DFT results

CoN [Fm-3m]; DFT (LDA) (remark: doubtful: it includes the strain energy of another functional's geometry); energy relative to zinc blende 371.6 meV per atom